We ran r2SCAN+U+rVV10 on Tl3Co2Cl8 (space group C2/m) and found that its cell volume per atom is 27.6 Å³/atom.
When Sc4NiCu2Al (space group R-3m) is calculated with r2SCAN, the ε1 at 633 nm is 0.79 and the absorptive part ε2 of the complex permittivity for 633 nm light is 12.
When NiCuGa4 (space group I4/mcm) is calculated with r2SCAN, the incompressibility is 109 GPa.
When V15Mn (space group Cmmm) is calculated with r2SCAN, the relative change in magnetic moment per unit volumetric strain, (dM/M)/(dV/V) is 11.1 and the B is 150 GPa.
When Sc2RhPt3Si4 (space group P-4m2) is calculated with r2SCAN, the L* is 74, the CIELAB red-green coordinate a* is -1, the b* (CIELAB color) is 1 and the chroma (C*ab) is 1.
When K4InBr4Cl (space group I4/m) is calculated with r2SCAN+rVV10 shifted to the HSE06 gap, the refractive index at 589 nm (E ⊥ c) is 1.81 and the refractive index nc at 589 nm is 1.82.
When V2O5 (space group Cmcm) is calculated with r2SCAN+rVV10, the V 3d orbital occupancy per atom is 2.9, the band center ε_3d − E_VBM of occupied V states is -2.86 eV, the O 2p orbital occupancy per atom is 4.7 and the band center ε_2p − E_VBM of occupied O states is -1.98 eV.
When K3HoSi2O7 (space group P6_3/mcm) is calculated with r2SCAN, the electron density-of-states effective mass is 0.57 mₑ, the NC (300 K) is 1.1e+19 per cm³, the splitting between the lowest and second-lowest conduction bands is 0.54 eV, the effective mass of a hole (m*h) is 2.2 mₑ, the density-of-states mass md* for holes is 2.5 mₑ and the effective density of states for holes at T = 300 K is 9.8e+19 per cm³.
We ran r2SCAN on SrMg3Au (space group P2_1/m) and found that its elastic stiffness C44 is 5.3 GPa, its elastic stiffness C55 is 19.9 GPa, its elastic stiffness C66 is 11.0 GPa, its elastic stiffness C15 is -0.9 GPa, its elastic stiffness C25 is 3.6 GPa and its elastic stiffness C35 is -3.1 GPa.
We ran r2SCAN+rVV10 on C4H14Br4N2Pd (space group P21/c) and found that its N 2p orbital occupancy per atom is 3.7, its band center ε_2p − E_VBM of occupied N states is -8.69 eV, its H 1s orbital occupancy per atom is 0.6, its band center ε_1s − E_VBM of occupied H states is -6.57 eV, its Pd 4d orbital occupancy per atom is 8.9 and its band center ε_4d − E_VBM of occupied Pd states is -1.86 eV.
When K4TlCe3Se8 (space group R-3m) is calculated with r2SCAN+rVV10, the cell volume per atom is 30.5 Å³/atom.
We ran r2SCAN on Ba2Ga3Si (space group P-6m2) and found that its Ga–Ga nearest-neighbor distance is 2.50 Å, its minimum gallium–silicon bond distance d_min is 2.50 Å and its minimum barium–gallium bond distance d_min is 3.58 Å.